orthorhombic VLaO3, gap: own, wavelength: 589, thickness: 500
functional: r2SCAN+U with independent particles and r2SCAN+U's gap, where absorption reaches 1 per μm
remark: by direct transitions alone, 0.08 eV above the indirect gap
photon energy at which absorption reaches 1 per μm: 1.25 eV

Mg4Nb2O9 in P-3c1, gap: HSE06, wavelength: 589, thickness: 500
functional: r2SCAN with independent particles and HSE06's gap, where absorption reaches 1 per μm
photon energy at which absorption reaches 1 per μm: 5.31 eV